hydroxylated α-cristobalite SiO2(101) (single silanols, 4.9 OH/nm²), reaction O-H* + SiCl4 + MeNH2 → O-SiCl3* + MeNH2·HCl (first ligand exchange), simulation box cross-sectional area: 1.63 nm2; RPBE//r2SCAN+rVV10 (remark: not checked against measurements); pre-reaction co-adsorption energy of both molecules, negative if bound -0.14 eV; ΔE_rxn (separated reactants → separated products) -0.49 eV; ΔE from infinitely separated reactants to infinitely separated products for the best of the sites tested -0.45 eV; reaction energy ΔEr before product desorption, referenced to the separated reactants -1.01 eV; desorption energy E_des of the gaseous product 0.52 eV